First-principles data

orthorhombic CsAg2Br3 (Cmcm, orthorhombic)
functional: DFT-PBEsol
remark: without LO-TO splitting
top optical phonon: 186 cm⁻¹

rhombohedral Mg2SrUO6 (R-3, rhombohedral)
functional: DFT-PBEsol
remark: without LO-TO splitting
top optical phonon: 732 cm⁻¹